Simulation summary

* HfZrS2Se2, two-dimensional (2D) nanosheet, biaxial strain ε_∥ = +1%: HSE03 calculated smallest valence-to-conduction band gap at the same k-point 1.400 eV
* InGa2As3 [Imm2], +0.5% biaxial strain in the (010) plane: HSEsol calculated smallest valence-to-conduction band gap at the same k-point 0.784 eV
* orthorhombic SnSi11 (tin silicide) [Pmm2], using the GeSi11 cell parameters: GFN1-xTB (tight binding) (remark: doubtful: the gap is so narrow that the bands may be crossed or inverted) calculated smallest valence-to-conduction band gap at the same k-point 0.371 eV
* tetragonal Ba3ZrTi2O9 (barium zirconium titanium oxide) [P4mm], at a pressure of 15 GPa: rev-vdW-DF2 calculated smallest valence-to-conduction band gap at the same k-point 2.019 eV
* tetragonal LiBa2LaTi4O12 [I4/mmm]: AM05 calculated smallest valence-to-conduction band gap at the same k-point 1.886 eV
* inverse spinel MgGa2O4 [Imma], -0.8% [010] uniaxial strain: HSE06@PBE calculated smallest valence-to-conduction band gap at the same k-point 4.497 eV
* hexagonal TiSiC2 [P6_3mc]: HSEsol calculated smallest valence-to-conduction band gap at the same k-point 1.657 eV
* orthorhombic Ge2N2O [Imm2]: HSE06@PBE calculated smallest valence-to-conduction band gap at the same k-point 4.505 eV
* tetragonal SrPbTi2O6 (strontium lead titanium oxide) [P4/mmm], under biaxial strain of +2.4% in the (001) plane: RPBE calculated smallest valence-to-conduction band gap at the same k-point 1.902 eV
* trigonal PbSiC2 [P3m1], under biaxial strain of -0.5% in the (10-10) plane: GW (G0W0@PBE) calculated smallest valence-to-conduction band gap at the same k-point 1.184 eV
* orthorhombic Cs4ClBr3 [Cmmm], under biaxial strain of -1% in the (001) plane: DFT-PBE calculated smallest valence-to-conduction band gap at the same k-point 4.429 eV
* trigonal Hg3S2Se [P3m1], at a pressure of 4 GPa: PBE0 calculated smallest valence-to-conduction band gap at the same k-point 0.551 eV
* monoclinic Sc5InN6 (scandium indium nitride) [C2/m]: DFT-PBEsol calculated smallest valence-to-conduction band gap at the same k-point 0.433 eV
* cubic BaTiO3 [Pm-3m], +2.4% biaxial strain parallel to (001), zero out-of-plane strain: RPBE calculated smallest valence-to-conduction band gap at the same k-point 1.783 eV; vs experiment: unstrained BaTiO3 (Pm-3m): band gap = 3.41 eV (thermal gap from high-temperature equilibrium conductivity (above 600 C), conductivity minimum vs PO2)
* trigonal HfSSe [P3m1], at a pressure of 1 GPa: optB88-vdW calculated smallest valence-to-conduction band gap at the same k-point 1.562 eV
* cubic BAs, under biaxial strain of -2.4% in the (001) plane: GW (G0W0@PBE) calculated smallest valence-to-conduction band gap at the same k-point 3.980 eV; vs experiment: unstrained BAs (F-43m): smallest direct gap = 4.12 eV (298 K, ellipsometry)
* hexagonal La2O3 [P-3m1], under biaxial strain of +0.8% in the (0001) plane: DFT-PBEsol calculated smallest valence-to-conduction band gap at the same k-point 3.877 eV; vs experiment: La2O3 (C-form, Ia-3): optical gap = 5.6 eV (film, onset of strong absorption, UV absorption edge)
* tetragonal YInF6 (yttrium indium fluoride) [P4/mmm]: HSE06@PBE calculated smallest valence-to-conduction band gap at the same k-point 7.285 eV
* goethite (HFeO2), antiferromagnetic order between adjacent (010) planes: r2SCAN+rVV10 calculated smallest valence-to-conduction band gap at the same k-point 1.354 eV
* Sn3V2O8 (tin vanadium oxide), two-dimensional (2D) nanosheet: revPBE calculated smallest valence-to-conduction band gap at the same k-point 2.450 eV
* BAl3As4 [Amm2]: DFT-PBEsol calculated smallest valence-to-conduction band gap at the same k-point 0.396 eV
* rhombohedral perovskite KNbO3, +2% [0001] uniaxial strain, lateral dimensions fixed: HSE06@PBE calculated smallest valence-to-conduction band gap at the same k-point 5.346 eV
* NaLaAl2As2 [Pm]: HSE06@PBE (remark: doubtful: the step to a band edge, which was taken from another method's bands, may not hold here) calculated smallest valence-to-conduction band gap at the same k-point 0.560 eV
* tetragonal CSi5N8 [I-4], -1.5% [001] uniaxial strain: HSE06@PBE calculated smallest valence-to-conduction band gap at the same k-point 4.066 eV
* In4Se3S [P3m1]: PBE+D3 calculated smallest valence-to-conduction band gap at the same k-point 0.391 eV
* PbCd2I6 [R3m]: PBE+D3(BJ) calculated smallest valence-to-conduction band gap at the same k-point 2.201 eV
* rhombohedral InSbSe2Te [R3m]: hybrid DFT (HSE06) (remark: doubtful: the step to a band edge, which was taken from another method's bands, may not hold here) calculated smallest valence-to-conduction band gap at the same k-point 0.570 eV
* rhombohedral YSc5In2N8 (yttrium scandium indium nitride) [R3m], +4.5% [11-20] uniaxial strain, lateral dimensions fixed: DFT-PBE calculated smallest valence-to-conduction band gap at the same k-point 1.348 eV
* cubic Hg4SeTe3 [P-43m], -2.4% [111] uniaxial strain: PBE0 (remark: doubtful: the step to a band edge, which was taken from another method's bands, may not hold here) calculated smallest valence-to-conduction band gap at the same k-point 0.814 eV
* rhombohedral Li2HCl [R-3m], +2% [1-100] uniaxial strain: rev-vdW-DF2 calculated smallest valence-to-conduction band gap at the same k-point 4.038 eV
* cubic CsMgF3 (cesium magnesium fluoride) [Pm-3m], under biaxial strain of +2.4% in the (001) plane: HSE06@PBE calculated smallest valence-to-conduction band gap at the same k-point 8.898 eV
* monoclinic Li2PbO3 (lithium lead oxide) [C2/c]: hybrid DFT (HSE06) calculated smallest valence-to-conduction band gap at the same k-point 2.458 eV